r²SCAN gives hexagonal CGaNbTa in P-6m2 an abs. cross section per particle volume (small sphere in water, 400–700 nm) of 11 μm²/μm³ and an abs. cross section per particle volume (small sphere in water, 700–1350 nm) of 5.9 μm²/μm³.